Task: estimate the r2SCAN meta-GGA result for V_Y× in YLaSbTe in R3m, #160 (28 atoms per supercell, pure elements as reference).
Answer: formation energy E_f 2.26 eV

Q: What does r2SCAN+SOC give for P_Ga× (site 5 of 5) in AlGa₅N₂P₄ in Cm, #8 (36 atoms per supercell, pure elements as reference) (remark: doubtful: it includes the strain energy of another functional's geometry)?
A: The formation energy E_f is 2.42 eV.

Q: What does PET-OMat-S (machine-learned potential) give for V_Rh× (next to 12 Rh) in Rh₄Fe in I4/mmm, #139 (supercell size: 25 atoms, chemical potential limit: Rh-rich) (remark: not the ground state)?
A: The formation energy E_f is 1.65 eV.

Task: estimate the DFT (PBEsol) result for V_W× (site 1 of 3) in MoW₃C₂ in P2/m, #10 (36 atoms per supercell, pure elements as reference).
Answer: formation energy E_f 2.53 eV

Q: What does SCAN+rVV10 give for Snᵢ× in Sn₃HfS₆Se₂ in P3m1, #156 (36 atoms per supercell, pure elements as reference) (remark: doubtful: it includes the strain energy of another functional's geometry)?
A: The formation energy E_f is 0.81 eV.

Q: What does DFT-LDA give for a neutral Ga-on-Co antisite (next to 4 Ga and 4 Zn) in Co4ZnGa3 in P4/mmm (32-atom cell, from the pure elements) (remark: doubtful: it includes the strain energy of another functional's geometry)?
A: The formation energy E_f is 1.12 eV.

Q: What does AM05 give for Sb_Au× in AuSb in Fm3̄m, #225 (supercell size: 32 atoms, chemical potential limit: Sb-rich) (remark: doubtful: it includes the strain energy of another functional's geometry)?
A: The formation energy E_f is 0.27 eV.

Task: estimate the OFR2 result for V_O× (2-fold site) in Hf₂PbBaO₆ in Amm2, #38 (30 atoms per supercell, pure elements as reference) (remark: doubtful: it includes the strain energy of another functional's geometry).
Answer: formation energy E_f 5.38 eV

Q: What does r2SCAN meta-GGA give for a neutral Y vacancy (next to 3 Se and 3 Te) in Y6Te3Se2 in C2/m (33-atom cell, from the pure elements)?
A: The formation energy E_f is 0.98 eV.

Q: What does HSE06 hybrid DFT give for V_N× (next to 3 Hf and 3 Zr) in ZrHf₃C₃N in Cm, #8 (48 atoms per supercell, pure elements as reference) (remark: doubtful: it includes the strain energy of another functional's geometry)?
A: The formation energy E_f is 3.13 eV.

Task: estimate the PET-OMat-S (machine-learned potential) result for Cᵢ× in RuNb₃ in Pm3̄n, #223 (supercell size: 32 atoms, chemical potential limit: Ru-rich).
Answer: formation energy E_f 1.15 eV

Task: estimate the LAK result for Baᵢ× in SnBa₅S₆ in C2/m, #12 (36 atoms per supercell, pure elements as reference) (remark: doubtful: it includes the strain energy of another functional's geometry).
Answer: formation energy E_f 0.39 eV

Task: estimate the DFT (PBEsol) result for V_O× in CdSb₂O₆ in P3̄1m, #162 (27 atoms per supercell, pure elements as reference).
Answer: formation energy E_f 3.50 eV

Q: What does PET-OMAD-S (machine-learned potential) give for Al_In× (10-fold site) in AlIn₅ in Fmmm, #69 (supercell size: 24 atoms, chemical potential limit: In-rich)?
A: The formation energy E_f is -0.19 eV.

Q: What does BEEF-vdW give for a neutral Pd-on-Pt antisite in PtPdGe4 in R-3m (24-atom cell, from the pure elements) (remark: doubtful: it includes the strain energy of another functional's geometry)?
A: The formation energy E_f is 0.32 eV.

Q: What does MACE-MPA-0 (machine-learned potential) give for a neutral Y interstitial in Y8Ge3TeSe4 in R-3m (32-atom cell, from the pure elements)?
A: The formation energy E_f is 4.18 eV.

Task: estimate the DFT (PBEsol) result for Siᵢ× in Al₃Mn₂Si₂ in Cm, #8 (35 atoms per supercell, pure elements as reference) (remark: doubtful: a label or description may not fit the structure that was computed).
Answer: formation energy E_f 0.05 eV

Task: estimate the vdW-DF2 result for V_Rh× (5-fold site) in Rh₆ZrGe₄ in P6̄m2, #187 (33 atoms per supercell, pure elements as reference) (remark: doubtful: it includes the strain energy of another functional's geometry).
Answer: formation energy E_f 0.02 eV

Q: What does HSE06 hybrid DFT give for V_Au× (next to 6 Sb) in Au₄GeSb₃ in Pm3̄m, #221 (32 atoms per supercell, pure elements as reference) (remark: doubtful: it includes the strain energy of another functional's geometry)?
A: The formation energy E_f is 0.37 eV.

Q: What does DFT (PBEsol) give for a neutral In vacancy in Mg3Au2In in Pmc21 (24-atom cell, from the pure elements)?
A: The formation energy E_f is 0.84 eV.

Task: estimate the PET-OMat-S (machine-learned potential) result for V_Ga× (site 4 of 5) in Ga₅N₂P₃ in Cm, #8 (30 atoms per supercell, pure elements as reference).
Answer: formation energy E_f 3.75 eV

Task: estimate the DFT (PBEsol) result for Zr_Y× in ZrY₂O₅ in C2/c, #15 (32 atoms per supercell, pure elements as reference).
Answer: formation energy E_f 1.96 eV

Task: estimate the HSE06 hybrid DFT result for a neutral Sr vacancy (14-fold site) in Sr5InGa5 in P-6m2 (33-atom cell, from the pure elements) (remark: doubtful: it includes the strain energy of another functional's geometry).
Answer: formation energy E_f 1.13 eV

Task: estimate the r2SCAN+rVV10 result for Zrᵢ× in Mn₂ZrLiSe₆ in P3̄m1, #164 (30 atoms per supercell, pure elements as reference).
Answer: formation energy E_f -3.24 eV